bare (110)-oriented molybdenum surface, ordered monolayer of the thiol C8H18S (R-SH → RS* + ½ H2, R = octyl), 3.58 molecules/nm², 1 per cell; rev-vdW-DF2 (remark: this kind of calculation missed its lab check); monolayer thickness d between the uppermost atoms of the uncoated substrate and of the molecules, neglecting H 8.8 Å